F interstitial in the (101) twin boundary of TiSi2 with the C54 structure, A = 0.80 nm² per solute, unit cell set with c > b > a / RPBE (remark: not checked against measurements) / segregation energy from an interstitial site in bulk TiSi2 (negative if bound) (most stable site): -0.30 eV